Ca3N2 (P-3m1) by HSE06 -> heat of formation -0.65 eV per atom [experiment: Ca3N2 (Ia-3): formation enthalpy = -431.8 kJ/mol, or -0.8951 eV/atom]
Cs2NiCl5 (P4/mmm) by PBEsol -> heat of formation -1.39 eV per atom
YNiCu (Pmma) by rSCAN (remark: doubtful: it includes the strain energy of another functional's geometry) -> heat of formation -0.31 eV per atom
Ti₃Pt (Pm-3m) by RPA@PBEsol (remark: doubtful: it includes the strain energy of another functional's geometry) -> heat of formation -0.49 eV per atom